* ZrBeSi (P63/mmc), r2SCAN structure: LAK Sharvin conductance per unit area through the (0001) plane 0.179 ×10¹⁵ S/m², Sharvin conductance per unit area through the (10-10) plane 0.173 ×10¹⁵ S/m², Sharvin conductance per unit area through the (11-20) plane 0.170 ×10¹⁵ S/m², Sharvin conductance per unit area through the (10-11) plane 0.175 ×10¹⁵ S/m²
* acetic acid adsorbed on chlorinated rutile TiO2(110), with 2.6 terminal Cl and 2.6 bridging Cl per nm², coverage 0.87 per nm², intact: r²SCAN+rVV10 (remark: not checked against measurements; depends on the slab's thickness) E_slab+ads − E_slab − E_ads,free -1.73 eV
* methylated amorphous SiO2 (a model of SiOCH), with 2.8 Si-CH3 and 1.4 OH per nm², reaction OH* + iPrOH → OiPr* + H2O (iPrOH = isopropanol), 1.45 nm² cell, gas at 10 Pa: transition-state theory on r²SCAN+rVV10 (remark: this method missed its lab check on sticking probabilities; one patch of a glass that a learned potential made; the slab may have a lower form) Arrhenius activation energy Ea with the adsorbed state as initial state, T = 250 °C 1.26 eV, log10 of the first-order pre-exponential factor for reaction of the adsorbed species in s⁻¹ at 250 °C 11.5, log10[k(250 °C)/s⁻¹] for the adsorbed precursor state reacting -0.6, log10 of the reverse rate constant in s⁻¹ at 250 °C 1.1, lg of the reactive collision probability at the surface at 250 °C -10.6
* amorphous Ga-Zn oxide (Ga:Zn = 1:1), O atom (bonded to 4 Zn; 2.89 Å from the defect) at an O vacancy (charge +2; the missing O was bonded to 1 Ga and 3 Zn; nearest metals Ga at 2.5 Å, Zn at 2.6 Å, Zn at 2.7 Å, Zn at 2.8 Å and Ga at 3.6 Å): r2SCAN meta-GGA (remark: such values missed their lab check; a learned potential made the glass; includes a lasting rearrangement of the glass) ¹⁷O C_Q 2.66 MHz, asymmetry parameter of the nuclear quadrupole interaction 0.72
* zinc-blende Si0.5Ge0.5, Pt replacing Si (Pt_Si), an ordered alloy, net spin 2 μB at charge 0 and 1 μB at charge -1: HISS (remark: the same atoms are lower as another defect; the spin is unsure; a lower electronic state was found; such barriers missed their lab check, and real ones can be far lower) Marcus activation energy for electron capture by the defect in charge state 0 0.17 eV, Marcus barrier for valence-band hole capture by the -1 charge state 0.53 eV
* Mo (Im-3m), Zr substitutional (Zr_Mo): RPBE + defect scattering theory dilute-limit defect resistivity per at.% 1.14 μΩ cm per at.%
* bromellite (BeO), Li replacing Be (Li_Be), charge -1: HSE06 hybrid DFT lithium–oxygen distance for the 3 closest oxygen neighbors 1.79 Å, radial force constant kr between Li and each of its 3 nearest O neighbours 5.5 eV/Å², 4th shortest Li–O interatomic distance 1.81 Å, Li–O stretching force constant for the 4th nearest O atom 4.6 eV/Å²
* amorphous 10:1:1 indium-gallium-zinc oxide, In atom (neighbours O at 2.04, 2.07, 2.13 and 2.53 Å; H at 1.84 Å; nearest metal In at 3.22 Å; 1.84 Å from the defect) at an O vacancy holding one H (charge +1; as H on metal; the missing O was bonded to 3 In and 1 Zn; nearest metals In at 2.1 Å, In at 2.2 Å, Zn at 2.4 Å, In at 2.8 Å and In at 3.4 Å): HSE06 on r²SCAN geometries (remark: such values missed their lab check, which had only other elements; a learned potential made the glass; the sign means little, as η is near 1) ¹¹⁵In NQCC (C_Q) -192 MHz, asymmetry parameter of the nuclear quadrupole interaction 0.96
* isolated system of one neutral aluminum atom and one neutral zirconium atom, lowest electronic state found, relative to the separate atoms: scalar-relativistic r²SCAN (remark: not checked against measurements) interaction energy ΔE_int at 0.2 Å 9723.3 eV, interaction energy ΔE_int at 0.25 Å 5995.1 eV, interaction energy ΔE_int at 0.3 Å 3903.8 eV, interaction energy ΔE_int at 0.35 Å 2679.6 eV, interaction energy ΔE_int at 0.4 Å 1924.8 eV, interaction energy ΔE_int at 0.45 Å 1422.2 eV
* HCHO adsorbed on the Ir(111) surface precovered with 3.9 × 10^14 CH/cm², 1.03 nm² cell: rev-vdW-DF2 adsorbate net charge from Bader charge analysis -0.43 e, change in surface work function after adsorption -0.02 eV, maximum harmonic vibrational wavenumber of the adsorbate 2933 cm^-1
* Hf0.5Zr0.5O2:Y,Gd (antipolar Pbca, Y = 6.25% of cations, Gd = 6.25% of cations, compensating V_O = 3.12% of O sites), stress-free, one quasi-random Hf14Zr14Y2Gd2O62 cell: GGA-PBEsol (remark: not checked against measurements) shortest pseudocubic lattice parameter 5.061 Å, intermediate-length cell edge in the pseudocubic setting 5.122 Å, longest cell edge in the pseudocubic setting 5.252 Å
* B-Nb2O5 (C2/c), interstitial B: r2SCAN meta-GGA (remark: a lower state may be missing) number of unpaired electrons in the +3 charge state 0.0, number of unpaired electrons in the +2 charge state 1